Calculated properties

At the RPBE level, O diffusion along the coincidence interface of W(001) with TiN(001) (8:9 coincidence cell, rotation angle 45°, TiN strained by -0.2% and -0.2%) (remark: the same calculation in r2SCAN missed its lab check; an idealized interface) shows a relative energy of substitutional O, referenced to the most stable O state there of 0.41 eV and an excess energy of O on an interstitial site over the most favorable O configuration there of 0.00 eV.

According to r2SCAN-D4/SMD//B3LYP-D4 with no outer waters, the aqueous complexation of [Zr(OH)2(H2O)6]²⁺ by C2H5NO2 yielding [Zr(C2H4NO2)(OH)(H2O)4]²⁺ + 3 H2O (ligand, in any protonation state: acetohydroxamate) (remark: not checked against measurements, and ωB97M-V/SMD's mean absolute error on binding constants is 9.3 log units) has a decimal logarithm of the equilibrium constant K at 25 °C of 12.0.

According to r2SCAN+rVV10, C2H4/fluorinated rutile-SnO2(110) (F_t 4.7 nm⁻², F_br 4.7 nm⁻²) (molecular adsorption, coverage 0.78 nm⁻²) has a sum of the net atomic Bader charges over the adsorbate of 0.15 e and an adsorption-induced change in vacuum level, ΔE_vac of -0.44 eV.

According to r2SCAN ΔSCF on r2SCAN+rVV10 geometries, an O atom (in C5HF6O2; bonded to C, and to Ga of the surface; O-C 1.32 Å, O-surface Ga 1.87 Å) of reacted hexafluoroacetylacetone (enol) (split into C5HF6O2 (on Ga and N) and H (on N)) on clean GaN(10-10) (surface concentration Γ = 1.01 nm⁻²) (remark: not checked against measurements; other products may be lower) has an O 1s binding energy shift with respect to O bonded to C in Hhfac vapor of -2.16 eV, an initial-state part of the O 1s shift (relative to O bonded to C in gaseous Hhfac) of -0.82 eV and a final-state (screening) contribution to the O 1s core-level binding-energy shift relative to O bonded to C in gaseous Hhfac of -1.34 eV.

According to HSE06, a Pd atom occupying a Cd lattice site in cubic cadmium(II) telluride (total spin moment of 2 μB in the 0 charge state and 1 μB in the -1 charge state) (remark: from an extrapolated curve; such barriers missed their lab check, and real ones can be far lower) has a classical electron-capture energy barrier from the crossing of the configuration-coordinate curves, initial charge 0 of 0.40 eV and a classical hole-capture energy barrier from the crossing of the configuration-coordinate curves, initial charge -1 of 0.44 eV.

At the r2SCAN molecular dynamics level, the recoil ejection of Br from the surface of hydroxylated monoclinic HfO2(-111), with 2.3 terminal OH and 2.3 bridging OH per nm², then modified (OH replaced by Br: 3.1 per nm²) (kick along the outward normal to the Br atom, which has 2 Br-Hf bonds to the surface and lies 0.29 Å below the highest atom, 1.31 nm² cell at 0 K, one trajectory after a recoil of 6.028 eV) shows a ΔPE at 14.8 fs of 0.70 eV, a ΔPE at 28.3 fs of 1.61 eV, a ΔPE at 44.8 fs of 2.48 eV, a ΔPE at 62.8 fs of 3.12 eV, a ΔPE at 83.8 fs of 3.66 eV and a ΔPE at 106.3 fs of 4.06 eV.

At the RPBE on rescaled r2SCAN geometries level, cleavage through a sheet of Pb on Mo sites in the (100) plane of molybdenum (space group Im-3m) (lead sheet concentration 2.52/nm², equivalent to 1 in every 4 primitive planar cells, neutral supercell, split at an interlayer distance of 1.58 Å) (remark: not checked against measurements; may be of another magnetic state) shows an energy per unit cross-sectional area to cleave into two relaxed surfaces of 4.29 J m⁻².

At the r2SCAN-D4//rev-vdW-DF2 level, the sublimation 1/2 Ag2(C10H19N2)2(s) → AgC10H19N2(g) (C10H19N2 has SMILES CC(C)(C)N=C1CCC(C)(C)[N-]1) (molecular crystal, space group P21/c, 2 formula units per primitive cell) (remark: the same calculation in rev-vdW-DF2 missed its lab check on differences between like compounds) shows a ΔH_subl at T = 298 K of 257.2 kJ mol⁻¹.

At the ωB97M-V/C-PCM//B3LYP-D4 level, cleavage of the B–N bond between B(NH2)2 and NHB(NH2)2 by OH⁻ (aq), cluster model of BN (1 M etchant, 3 more waters treated explicitly, associative channel) (remark: this method missed its lab check) shows a ΔG(separated reactants → product complex) at 25 °C of 3.6 kJ mol⁻¹.

According to HSE06 on r2SCAN geometries, an In atom (neighbours O at 2.02, 2.11, 2.17, 2.17 and 2.39 Å; nearest metal In at 3.14 Å; 4.36 Å from the defect) at an O vacancy with one H 3.4 Å away (charge 0; as H on metal; the missing O was bonded to 3 In and 1 Zn; the metals nearest to the vacant site are Ga at 1.7 Å, In at 1.8 Å, In at 2.3 Å, Zn at 2.9 Å and In at 3.6 Å) in non-crystalline In–Ga–Zn oxide with [In]:[Ga]:[Zn] = 2:1:1 (remark: a learned potential made the glass; this form is never the stable one in HSE06) has a s-channel spin population in the atom's projector augmented-wave sphere of 0.004 electrons, a p-electron spin moment of the atom within its PAW sphere of 0.001 electrons and a l = 2 spin population in the atom's PAW augmentation sphere of 0.000 electrons.

At the HSE06 ΔSCF on r2SCAN+rVV10 geometries level, a surface Ti atom (bonded to 5 O, and to N of the adsorbate; 1.6 Å below the adsorbate-free surface's top heavy atom) beside intact adsorbed trisilylamine on (001)-oriented anatase TiO2 after surface hydroxylation (4.7 × 10¹⁴ terminal OH groups/cm²) (surface concentration Γ = 0.78 nm⁻²) (remark: its lab check passed, but had no case like this; the real surface's full reconstruction is left out; less sure for a transition metal in a compound) shows a Ti 2p3/2 chemical shift referenced to the substrate's own Ti 2p3/2 line of -0.17 eV.

At the r2SCAN level, cerium(IV) oxide (space group Fm-3m) (C1 (fluorite) structure, fully relaxed tensile deformation in the [100] direction) (remark: run without spin, though a magnetic state lies lower at the highest stress) shows a lowest phonon frequency at 5% tensile strain (small-supercell wavevectors, translational modes excluded, negative if imaginary) of 1.75 THz.

At the DD-PBE0 on HSE06 geometries level, a C atom occupying a N lattice site next to a Ga atom occupying an Al lattice site in wurtzite aluminium nitride (charge 0, spin 1/2, about C1 symmetry, nucleus: N with 4 Al at 1.89 to 1.91 Å, 3.02 Å from the atom with the most spin) shows an isotropic ¹⁴N hfcc of 4.20 MHz, a ¹⁴N anisotropic hyperfine constant b (A∥ = a + 2b) of 2.22 MHz, a ¹⁴N nuclear quadrupole coupling constant of -0.15 MHz and a local spin population from Voronoi analysis of 0.039 electrons.

According to LAK on r2SCAN geometries, an O atom (bonded to 3 In; 3.48 Å from the defect) at an O vacancy (charge +2; the missing O was bonded to 3 In; nearest metals In at 2.0 Å, In at 2.1 Å, In at 2.2 Å, In at 3.4 Å and In at 3.6 Å) in In2O3 in the amorphous phase (remark: such values missed their lab check; a learned potential made the glass) has a C_Q(¹⁷O) of 5.17 MHz.

At the HSE06 on r2SCAN geometries level, an O atom (bonded to 1 In, 1 Ga and 2 Zn; 3.51 Å from the defect) at interstitial H (charge +1; as a hydroxyl; nearest metals Zn at 2.3 Å, Zn at 2.4 Å, Zn at 2.8 Å, Zn at 2.9 Å and In at 2.9 Å) in non-crystalline In–Ga–Zn oxide with [In]:[Ga]:[Zn] = 1:3:6 (remark: such values missed their lab check; a learned potential made the glass) shows a C_Q(¹⁷O) of 1.81 MHz.

According to HSE06 on r2SCAN geometries, an O atom (bonded to 2 Ga and 1 Zn; 2.88 Å from the defect) at an O vacancy (charge +2; the missing O was bonded to 3 Ga; nearest metals Ga at 2.4 Å, Ga at 2.7 Å, Ga at 2.9 Å, Ga at 3.3 Å and Ga at 3.5 Å) in non-crystalline In–Ga–Zn oxide with [In]:[Ga]:[Zn] = 1:4:1 (remark: such values missed their lab check; a learned potential made the glass) has a C_Q(¹⁷O) of 3.75 MHz.

At the ωB97X-D3(BJ) level, the transition state of the gas-phase addition W((CH3)3CN)2(N(CH3)2)2 + HCl → W((CH3)3CNH)((CH3)3CN)(N(CH3)2)2Cl (singlet path) shows a bond-breaking H···Cl distance of 1.49 Å, a Mayer bond order of the scissile hydrogen–chlorine bond of 0.64, a length of the developing tungsten–chlorine bond of 3.83 Å, a Mayer bond order between the bond-forming W and Cl atoms of 0.10, a length of the developing hydrogen–nitrogen bond of 1.40 Å and a Mayer bond order between the bond-forming H and N atoms of 0.28.

At the ωB97M-V//r2SCAN+rVV10 level, the reaction Ga(acnac)* + 2 F* → Ga vacancy + GaF2(acnac)(g) (acnac = 4-iminopent-2-en-2-olate) at a top Ga atom (originally bonded to 5 F) on GaF3(01-12) slab at its fivefold-coordinated site (surface unit cell of 2.01 nm²) (remark: not checked against measurements) shows an energy change on desorption of the etch product of 4.78 eV.

According to r2SCAN on HSE06 geometries, a Hf atom occupying a Ga lattice site next to a Mg atom occupying a Ga lattice site in monoclinic gallia (charge +1, spin 1/2, on the Ga site with 6 O at a mean 2.00 Å and the Ga site with 6 O at a mean 2.00 Å, about C1 symmetry, nucleus: Mg with 6 O at 1.98 to 2.12 Å, part of the defect, 2.12 Å from the atom with the most spin) (remark: the sign means little, as η is near 1) has a ²⁵Mg nuclear quadrupole coupling constant of 6.12 MHz.

At the r2SCAN-D4//ωB97X-D3(BJ) level, the gas-phase dissociation AsH(NEt2)2 → As(NEt2)2 + H (remark: not checked against measurements) shows a bond dissociation energy at 0 K of 2.70 eV.

According to rev-vdW-DF2, SiH2Cl2* dissociation into SiHCl2* and H* on Si-terminated Mo3Si(110) with 5.9 preadsorbed I atoms per nm² (1.35 nm² surface supercell) (remark: this method missed its lab check on clean surfaces' barriers; an adsorbed state may be short-lived) has a forward activation barrier from the adsorbed reactant of 1.04 eV and a reverse barrier referenced to the products adsorbed separately of 0.15 eV.

According to rev-vdW-DF2, the band of the O-C stretch of CH3 bonded to O (mixed with the Si-O stretch of O bonded to C and Si; 2 modes per cell) at the reacting site after the step Si-H* + SiPh(OMe)3 → Si-SiPh(OMe)2* + MeOH on Si(100)-(2×1), with one H on each dimer atom (1.2 nm² cell) (remark: not checked against measurements; the product may have lower forms) has an IR intensity per cell with the field normal to the surface of 31 km/mol.

At the RPBE on r2SCAN geometries level, Ru on Nb's site at the top of the slip by 1/2[1-11] on (110) in niobium metal (space group Im-3m) (remark: not checked against measurements) shows an E_seg at the site nearest the fault plane, negative for binding of 0.263 eV and a minimum segregation energy among sites near the fault, negative if attractive of 0.017 eV.

At the HSE06 on r2SCAN geometries level, an O atom (bonded to 3 In and 1 Zn; 3.53 Å from the defect) at an O vacancy (charge +2; the missing O was bonded to 1 In, 1 Ga and 2 Zn; nearest metals Ga at 2.3 Å, Zn at 2.3 Å, Zn at 2.5 Å, In at 2.6 Å and Zn at 3.1 Å) in non-crystalline In–Ga–Zn oxide with [In]:[Ga]:[Zn] = 3:2:1 (remark: such values missed their lab check; a learned potential made the glass) shows a C_Q(¹⁷O) of -3.45 MHz.

According to HSE06 on r2SCAN geometries, diamond (space group Fd-3m) doped with 3.12 at.% substitutional antimony on carbon sites (5.5×10²¹ atoms/cm³) (without spin-orbit coupling, periodic arrangement of neutral dopant atoms, undoped bulk r2SCAN cell dimensions) (remark: this method missed its lab check) has a calculated bandgap shift upon doping, measured between the host-like band edges of -0.671 eV.

According to rev-vdW-DF2, the reaction Ru(CH2CHCHCH2)(PhEt)* → Ru(CH2CHCHCH2)* + PhEt* on Ru(0001) precovered with 5.0 O per nm² (1.59 nm² cell, PhEt: ethylbenzene) has a TS Ru···C distance (bond cleavage) of 2.55 Å, an imaginary frequency of the transition state (magnitude, rigid slab) of 36 1/cm, a net charge on the adsorbate at the saddle point (Bader partitioning) of -0.13 e and a zero-point vibrational energy correction to the forward reaction barrier of 0.02 eV.

According to G0W0@ωB97X-D3(BJ)//ωB97X-D3(BJ), gaseous Si(GeH3)F3 (name: trifluoro(germyl)silane) has an EB of occupied level 1 (numbered from the HOMO, degenerate levels grouped) of 11.8 eV, an EB of occupied level 2 (numbered from the HOMO, degenerate levels grouped) of 13.0 eV, an EB of occupied level 3 (numbered from the HOMO, degenerate levels grouped) of 15.6 eV, an EB of occupied level 4 (numbered from the HOMO, degenerate levels grouped) of 16.1 eV, an EB of occupied level 5 (numbered from the HOMO, degenerate levels grouped) of 16.8 eV and an EB of occupied level 6 (numbered from the HOMO, degenerate levels grouped) of 17.3 eV.

At the r2SCAN level, a Ga atom (neighbours O at 1.84, 1.85, 1.87 and 1.90 Å; nearest metal Ga at 2.80 Å; 1.93 Å from the defect) at an O vacancy (charge +2; the missing O was bonded to 2 Ga and 1 Zn; nearest metals Ga at 1.9 Å, Zn at 2.3 Å, Ga at 2.6 Å, Zn at 3.2 Å and Zn at 3.2 Å) in non-crystalline In–Ga–Zn oxide with [In]:[Ga]:[Zn] = 1:2:1 (remark: such values missed their lab check; a learned potential made the glass) shows a nuclear quadrupole coupling constant C_Q of ⁷¹Ga of 25.4 MHz and an electric field gradient asymmetry parameter of 0.48.

At the r2SCAN+rVV10 on rescaled rev-vdW-DF2 geometries level, outward diffusion of F at the Al/Ru-terminated RuAl(110) surface (the most weakly bound atom of an adsorbed layer of 5.3 F atoms/nm² (4 per cell), with the others left on the surface, from its most stable site up to 2.15 Å deep to that on the surface) (remark: not checked against measurements; the slab may have a lower magnetic state) shows an Ea (overall, without ZPE) of 0.00 eV.

At the LAK on r2SCAN geometries level, an O atom (bonded to 1 In and 2 Ga; 3.08 Å from the defect) at an O vacancy (charge +2; the missing O was bonded to 4 Ga; nearest metals Ga at 2.1 Å, Ga at 2.3 Å, Ga at 2.4 Å, Ga at 2.7 Å and Ga at 3.1 Å) in amorphous In-Ga oxide (In:Ga = 1:5) (remark: such values missed their lab check; a learned potential made the glass; includes a lasting rearrangement of the glass) shows a C_Q(¹⁷O) of 4.91 MHz.

According to r2SCAN, an added Ir atom in a-Hf2Si2O5N2 (charge state 0, averaged over cells) (remark: a learned potential made the glass) has a Bader charge on the iridium (Ir) atom at the migration transition state of -0.03 e, a net spin moment at the migration saddle point of 1 μB, a nearest-neighbour distance of Ir at the migration saddle point of 2.05 Å and a strain energy of the amorphous host at the migration saddle point of 3.08 eV.

At the RPBE on r2SCAN geometries level, a Zn interstitial defect in cobalt disilicide (space group Fm-3m) (remark: not checked against measurements; it pushes an atom of Co off its site) shows a dissolution energy of Zn, referenced to bulk Zn of 1.60 eV.